{"compound": "RhNi₄ intermetallic", "space_group": "I4/mmm", "system": "(110) surface plane, 3.6 Å film", "method": "HSE06", "remark": "doubtful: the run may have ended in a false, metastable or unconverged electronic or spin state", "density of states within about 0.2 eV of the Fermi level [states/eV per atom]": 0.323, "spin polarisation near the Fermi level [%]": -16.08, "largest spin moment on one atom [μB]": 1.327}
{"compound": "tantalum nickel germanide (Ta₂NiGe)", "space_group": "P2₁/m", "method": "r²SCAN+rVV10", "density of states within about 0.2 eV of the Fermi level [states/eV per atom]": 0.702}
{"compound": "strontium gold silver germanide (SrAu₂AgGe)", "space_group": "Imm2", "system": "(100) surface plane, 8.8 Å film", "method": "r²SCAN+D3(BJ)-ATM", "density of states within about 0.2 eV of the Fermi level [states/eV per atom]": 0.374}
{"compound": "SrPtGa₃ intermetallic", "space_group": "Cmcm", "system": "(100) surface plane, 9.4 Å film", "method": "r2SCAN", "remark": "doubtful", "density of states within about 0.2 eV of the Fermi level [states/eV per atom]": 0.384}